As measured, undoped GaAs0.5Sb0.5 (alloy, F-43m) has a band gap of 0.81 eV. When Sb-site Te (site 3 of 4) in Ga$_{2}$AsSb [P1] (1 of 8 replaced) is calculated with HSE06, the calculated maximum gap around the Fermi energy is 0.547 eV and the calculated occupied-unoccupied gap is 0.000 eV.